{"compound": "Pd₆ZnSb", "space_group": "P4/mmm", "method": "r2SCAN", "unscreened Drude plasma energy [eV]": 3.93, "smallest principal value of unscreened ħω_p [eV]": 3.61, "plasmonic quality factor −ε_1/ε_2 at 633 nm": 0.31, "percentage of solar radiation absorbed by an opaque slab [%]": 36, "luminous transmittance of a 10 nm thick film [%]": 19, "hyperbolic bandwidth [eV]": 0.00}
{"compound": "SrHf₄S₈", "space_group": "C2/m", "method": "r2SCAN+rVV10", "⟨q_Bader⟩(Sr) [e]": 1.58, "⟨q_Bader⟩(Hf) [e]": 2.11, "⟨q_Bader⟩(S) [e]": -1.25}
{"compound": "Pb₄SiO₄Br₄", "space_group": "P2₁/c", "method": "HSE06", "theoretical E_g^dir [eV]": 4.06, "bandgap calculated with spin–orbit coupling (SOC) [eV]": 3.41, "theoretical direct band gap with SOC [eV]": 3.43}
{"compound": "NaTl₂Rh₃F₁₂", "space_group": "R3̄m", "method": "HSE06", "theoretical E_g^dir [eV]": 3.33, "bandgap calculated with spin–orbit coupling (SOC) [eV]": 3.14, "theoretical direct band gap with SOC [eV]": 3.21}
{"compound": "Rb₃VTe₂S₂", "space_group": "Fmm2", "method": "r2SCAN+rVV10", "atomic volume [Å3/atom]": 36.3}
{"compound": "ZrMo2Al4", "space_group": "I4/mmm", "method": "r2SCAN", "atomic volume [Å3/atom]": 16.4}
{"compound": "CaB6O10", "space_group": "P21/c", "method": "r2SCAN", "⟨q_Bader⟩(Ca) [e]": 1.68, "⟨q_Bader⟩(B) [e]": 2.44, "⟨q_Bader⟩(O) [e]": -1.63}
{"compound": "Mg7Pd2In2", "space_group": "Immm", "method": "r2SCAN", "elastic constant C11 [GPa]": 100, "elastic constant C12 [GPa]": 39.3, "elastic constant C13 [GPa]": 45.0, "elastic constant C22 [GPa]": 99.0, "elastic constant C23 [GPa]": 54.1, "elastic constant C33 [GPa]": 66.9}